Within r2SCAN, Ti₃H₂Se₃ [P-62m] is found to have a D_calc of 5.91 g/cm3, an energy above the convex hull of competing phases of 109 meV/atom, a cohesive energy (E_coh) of 4.23 eV atom⁻¹ and a N(EF) of 0.47 per eV per atom.

Within r2SCAN, PuCuHg [P-62m] is found to have a magnetization M of 0.00 Bohr magnetons per atom.

MoRu₃ [P6₃/mmc] was studied in r2SCAN, where its bulk elastic modulus equals 321 GPa.

AgCuHgSiS₄ [I-4] was studied in r2SCAN, where its magnetization M equals 0.00 Bohr magnetons per atom.

Mn₄CoSiB₂ [Amm2] was studied in r2SCAN, where its V/N equals 10.3 Å³/atom.

Nb2SeO6 [Cmm2] was studied in r2SCAN+rVV10, where its V/N equals 15.3 Å³/atom.

Rh2O3(II)-type Ga₂O₃ was studied in the RPA on two polymorphs, where its random-phase approximation (RPA) correction to the energy with respect to the initial structure equals 0.0 meV/atom and its ΔE_RPA relative to the initial structure equals 0.0 meV/atom.

Within diffusion Monte Carlo on cohesion (with LDA's fixed nodes, against r2SCAN), Cs2BaTe2O8 [Cm] is found to have a cohesive energy correction ΔE_coh from diffusion quantum Monte Carlo of -0.20 eV atom⁻¹.

Within r2SCAN, MgZnBe₄N₄ [P2/m] is found to have a modulus of rigidity of 140 GPa and an E-modulus of 342 GPa.

Fe₄Ni₂Pt [Cmmm] was studied in r2SCAN, where its V/N equals 12.1 Å³/atom.

Within r2SCAN, Na3FeSc2Ir2O9 [R3m] is found to have a largest atomic magnetic moment of 3.59 Bohr magnetons, a net magnetization of 0.00 T and a FM stabilisation energy against the most favourable competing order of -334 meV per magnetic atom.

Within r2SCAN, SrAu5Al2As [Pmma] is found to have a formation enthalpy of -0.53 eV atom⁻¹.